HSE06 gives Al2Cu2Te2SeS (P1, #1) a volume per atom of 24 Å3/atom.

HSE06 predicts that AlLaPAs (R3m, #160) has a volume per atom of 29 Å3/atom.